Calculated properties

formula, system, method, remark, result
InGaZnO4 (R3m) doped with niobium to 7.7×10²⁰ atoms/cm³ (6.25% of the indium sites), "crystal with Ga and Zn in separate layers, periodic array of neutral dopants, at the undoped r2SCAN lattice, a competing form, site symmetry m", r2SCAN meta-GGA, not checked against measurements, energy above the ground-state defect configuration with 3m site symmetry 0.08 eV; mean radius R1 of the first coordination shell of Nb 2.161 Å; smallest interatomic separation between Nb and its nearest neighbors (NN) 2.064 Å; d_max(Nb–NN) 2.460 Å; Nb off-center displacement 0.28 Å; total magnetic moment per dopant 1 Bohr magnetons
InGaZnO4 (R3m) with Br on 6.25% of the O sites (3.1×10²¹ cm⁻³), "crystal with Ga and Zn in separate layers, periodic array of neutral dopants, site beside 1 Ga and 3 Zn, at the undoped r2SCAN lattice, a competing form, moved to the site beside 1 Zn and 3 In, site symmetry 3m", r2SCAN meta-GGA, not checked against measurements, energy above the ground-state defect configuration with 3m site symmetry 0.43 eV; mean radius R1 of the first coordination shell of Br 2.503 Å; smallest interatomic separation between Br and its nearest neighbors (NN) 2.257 Å; d_max(Br–NN) 2.585 Å; Br off-center displacement 0.34 Å